Computed values

amorphous In2O3, In atom (bonded to 7 O; 2.40 Å from the defect) at interstitial H (charge +1; as a hydroxyl; nearest metals In at 2.4 Å, In at 2.4 Å, In at 2.5 Å, In at 2.7 Å and In at 3.5 Å) / r2SCAN (remark: such values missed their lab check, which had only other elements; a learned potential made the glass; the structure isn't a minimum in HSE06) / ¹¹⁵In nuclear quadrupole coupling constant (C_Q) -129 MHz / asymmetry parameter of the nuclear quadrupole interaction 0.86
an adlayer of acac on Al/Cu-terminated θ-CuAl2(101), 1.41 nm² cell, acac: acetylacetonate / rev-vdW-DF2 / WF at 2.8 per nm² 2.55 eV / average Bader charge per adsorbate at a coverage of 2.8 nm⁻² -1.13 e / WF at 3.6 per nm² 2.41 eV / average Bader charge per adsorbate at a coverage of 3.6 nm⁻² -1.22 e
amorphous indium gallium oxide with an atomic In:Ga ratio of 1:1, O atom (bonded to 1 In and 2 Ga; to 2 In and 2 Ga without the defect; 2.97 Å from the defect) at an O vacancy (charge +2; the missing O was bonded to 1 In and 3 Ga; nearest metals Ga at 2.2 Å, Ga at 2.3 Å, Ga at 2.3 Å, In at 2.7 Å and Ga at 3.0 Å) / r2SCAN (remark: such values missed their lab check; a learned potential made the glass) / ¹⁷O QCC (C_Q) 4.71 MHz / asymmetry parameter of the nuclear quadrupole interaction 0.32
4H-CSi, C(Si)–Mg(Si) pair, 4H polytype, charge -2, on the Si site with 4 C at 1.88 to 1.89 Å, atom: C with 3 Si at 1.80 to 1.81 Å and 1 Mg at 2.08 Å, 2.1 Å from the defect / r2SCAN / ground-state partial charge on carbon from Bader analysis -2.76 e / defect-induced change in the Bader charge on carbon -0.03 e
tetragonal (P42/nmc) HfO2 with Sn on 6.25% of the cation sites, clamped to the polar phase's (001) plane at 0% biaxial strain, in its own lowest orientation, one quasi-random Hf30Sn2O64 cell / HSE06 on r2SCAN+rVV10 geometries (remark: the same calculation in r2SCAN+rVV10 missed its lab check; the tetragonal cell is distorted, and is tetragonal only on average) / energy difference from the polar Pca2_1 film, E − E_film(Pca2_1) 60.6 meV per formula unit
NbSi2 in P6222, migration of the Zn interstitial / RPBE on r2SCAN geometries (remark: not checked against measurements) / migration energy along [100] 0.65 eV / activation energy for migration in three dimensions 0.97 eV / highest saddle-point energy along the Zn diffusion path relative to bulk Zn 4.06 eV
bare monoclinic ZrO2(-111), Cl atom (bonded to Si, and to Zr of the surface) of intact adsorbed SiH2Cl2, coverage 0.75 per nm² / HSE06 ΔSCF on r2SCAN+rVV10 geometries (remark: its lab check passed, but had no case like this; at best metastable, as a reacted form is lower) / Cl 2p3/2 BE (vs. E_vac of the adsorbate-free surface, one-point calibration to experiment) 204.44 eV
gaseous Ga(NHMe), name: (methylamido)gallium / G0W0@ωB97X-D3(BJ)//ωB97X-D3(BJ) (remark: not checked against measurements) / binding energy of occupied level 2 counted down from the HOMO, degenerate levels counted once 8.8 eV / binding energy of occupied level 3 counted down from the HOMO, degenerate levels counted once 13.0 eV / binding energy of occupied level 4 counted down from the HOMO, degenerate levels counted once 14.4 eV / binding energy of occupied level 5 counted down from the HOMO, degenerate levels counted once 14.7 eV / binding energy of occupied level 6 counted down from the HOMO, degenerate levels counted once 16.1 eV / binding energy of occupied level 7 counted down from the HOMO, degenerate levels counted once 21.3 eV